{"compound": "calcium scandium nitride Ca2ScN3", "space_group": "Immm", "method": "r2SCAN meta-GGA", "remark": "doubtful: a missing or small moment may come from starting with too little spin, or none", "electron-phonon mass enhancement parameter λ": 0.458, "average distance an electron travels between collisions at 300 K [nm]": 4.104}
{"compound": "dhcp Pd", "space_group": "P63/mmc", "method": "r2SCAN meta-GGA", "remark": "doubtful", "electron-phonon mass enhancement parameter λ": 0.595}
{"compound": "ordered Mo0.25W0.75", "space_group": "P2/m", "method": "r2SCAN meta-GGA", "electron-phonon mass enhancement parameter λ": 0.289, "average distance an electron travels between collisions at 300 K [nm]": 17.05}
{"compound": "intermetallic MgYCu2", "space_group": "Fm-3m", "system": "constrained to the MgYAu2 lattice", "method": "DFT (PBEsol)", "electron-phonon mass enhancement parameter λ": 1.121, "average distance an electron travels between collisions at 300 K [nm]": 2.650}
{"compound": "intermetallic RhAl3", "space_group": "Pm-3n", "method": "r2SCAN meta-GGA", "electron-phonon mass enhancement parameter λ": 0.139, "average distance an electron travels between collisions at 300 K [nm]": 20.15}
{"compound": "lanthanum ruthenium rhodium boride LaRu2RhB2", "space_group": "Cmmm", "system": "constrained to the YRu2RhB2 lattice", "method": "r2SCAN meta-GGA", "electron-phonon mass enhancement parameter λ": 0.422, "average distance an electron travels between collisions at 300 K [nm]": 6.527}
{"compound": "Ti2RuRh", "space_group": "Fm-3m", "method": "DFT (PBEsol)", "electron-phonon mass enhancement parameter λ": 0.661, "average distance an electron travels between collisions at 300 K [nm]": 3.362}
{"compound": "intermetallic ZrTa3Ga2", "space_group": "Fmm2", "method": "r2SCAN meta-GGA", "electron-phonon mass enhancement parameter λ": 0.467, "average distance an electron travels between collisions at 300 K [nm]": 4.368}
{"compound": "intermetallic Ir2CuZn4", "space_group": "Cmmm", "method": "r2SCAN meta-GGA", "electron-phonon mass enhancement parameter λ": 0.167, "average distance an electron travels between collisions at 300 K [nm]": 24.18}
{"compound": "MgRuNiAl", "space_group": "F-43m", "method": "r2SCAN meta-GGA", "electron-phonon mass enhancement parameter λ": 0.124, "average distance an electron travels between collisions at 300 K [nm]": 24.53}
{"compound": "intermetallic La5Al", "space_group": "Cmmm", "method": "DFT (PBEsol)", "remark": "doubtful", "electron-phonon mass enhancement parameter λ": 1.514, "average distance an electron travels between collisions at 300 K [nm]": 1.185}
{"compound": "intermetallic AuIn2", "space_group": "Fm-3m", "method": "r2SCAN meta-GGA", "electron-phonon mass enhancement parameter λ": 0.412, "average distance an electron travels between collisions at 300 K [nm]": 15.15}
{"compound": "In2NAs", "space_group": "P3m1", "system": "+1.5% biaxial strain parallel to (10-10)", "method": "r2SCAN meta-GGA", "remark": "doubtful", "electron-phonon mass enhancement parameter λ": 0.271, "average distance an electron travels between collisions at 300 K [nm]": 10.94}
{"compound": "intermetallic ZrRh", "space_group": "Pnma", "system": "constrained to the ZrAl lattice", "method": "r2SCAN meta-GGA", "electron-phonon mass enhancement parameter λ": 0.526, "average distance an electron travels between collisions at 300 K [nm]": 3.988}
{"compound": "HfTaGa", "space_group": "Fmmm", "method": "r2SCAN meta-GGA", "electron-phonon mass enhancement parameter λ": 0.237, "average distance an electron travels between collisions at 300 K [nm]": 10.56}
{"compound": "WP2", "space_group": "Cmc21", "system": "+6.75% shear strain between [010] and [100]", "method": "DFT (PBEsol)", "electron-phonon mass enhancement parameter λ": 0.221, "average distance an electron travels between collisions at 300 K [nm]": 14.77}
{"compound": "C54 TiSi2", "space_group": "Fddd", "system": "+2.4% uniaxial strain along [001]", "method": "DFT (PBEsol)", "electron-phonon mass enhancement parameter λ": 0.278, "average distance an electron travels between collisions at 300 K [nm]": 11.30}
{"compound": "intermetallic CuAl7", "space_group": "Fm-3m", "system": "constrained to the AgAl7 lattice", "method": "DFT (PBEsol)", "electron-phonon mass enhancement parameter λ": 0.551, "average distance an electron travels between collisions at 300 K [nm]": 10.02}
{"compound": "intermetallic NbCu", "space_group": "Cmcm", "method": "r2SCAN meta-GGA", "electron-phonon mass enhancement parameter λ": 0.767, "average distance an electron travels between collisions at 300 K [nm]": 3.361}
{"compound": "intermetallic LaYPtPd", "space_group": "Amm2", "method": "r2SCAN meta-GGA", "electron-phonon mass enhancement parameter λ": 0.343, "average distance an electron travels between collisions at 300 K [nm]": 6.861}
{"compound": "LuAg2In", "space_group": "Fm-3m", "system": "on the lattice of ScAg2In", "method": "r2SCAN meta-GGA", "electron-phonon mass enhancement parameter λ": 0.322, "average distance an electron travels between collisions at 300 K [nm]": 10.36}
{"compound": "Al2GaN2P", "space_group": "P3m1", "system": "uniaxial [11-20] strain of -2.25%", "method": "DFT (PBEsol)", "electron-phonon mass enhancement parameter λ": 0.318, "average distance an electron travels between collisions at 300 K [nm]": 12.80}
{"compound": "intermetallic CaNiAu", "space_group": "Imma", "method": "r2SCAN meta-GGA", "electron-phonon mass enhancement parameter λ": 0.177, "average distance an electron travels between collisions at 300 K [nm]": 12.22}
{"compound": "intermetallic HfNbMo2", "space_group": "Pm", "system": "constrained to the TiNbMo2 lattice", "method": "DFT (PBEsol)", "electron-phonon mass enhancement parameter λ": 0.606, "average distance an electron travels between collisions at 300 K [nm]": 5.955}
{"compound": "zirconium tantalum silicide ZrTaSi2", "space_group": "P21/m", "method": "r2SCAN meta-GGA", "electron-phonon mass enhancement parameter λ": 0.493, "average distance an electron travels between collisions at 300 K [nm]": 5.171}
{"compound": "titanium niobium tungsten nitride TiNbW2N4", "space_group": "Amm2", "method": "r2SCAN meta-GGA", "electron-phonon mass enhancement parameter λ": 0.323, "average distance an electron travels between collisions at 300 K [nm]": 7.708}
{"compound": "intermetallic Ti3NbRu4", "space_group": "Pmmm", "method": "r2SCAN meta-GGA", "electron-phonon mass enhancement parameter λ": 0.289, "average distance an electron travels between collisions at 300 K [nm]": 17.32}
{"compound": "scandium titanium nitride Sc2TiN2", "space_group": "Immm", "system": "constrained to the Sc2ZrN2 lattice", "method": "DFT (PBEsol)", "electron-phonon mass enhancement parameter λ": 0.473, "average distance an electron travels between collisions at 300 K [nm]": 3.414}
{"compound": "niobium tungsten molybdenum boride NbW2MoB4", "space_group": "Amm2", "method": "r2SCAN meta-GGA", "electron-phonon mass enhancement parameter λ": 0.453, "average distance an electron travels between collisions at 300 K [nm]": 7.712}
{"compound": "intermetallic ZrAuZn2", "space_group": "Fm-3m", "method": "DFT (PBEsol)", "remark": "doubtful: two programs disagree under PBEsol", "electron-phonon mass enhancement parameter λ": 0.842}
{"compound": "intermetallic Nb3Cu", "space_group": "Cmmm", "system": "constrained to the Nb3Pd lattice", "method": "DFT (PBEsol)", "electron-phonon mass enhancement parameter λ": 0.647, "average distance an electron travels between collisions at 300 K [nm]": 4.266}
{"compound": "intermetallic Ti2Al", "space_group": "Immm", "method": "DFT (PBEsol)", "electron-phonon mass enhancement parameter λ": 0.205, "average distance an electron travels between collisions at 300 K [nm]": 7.300}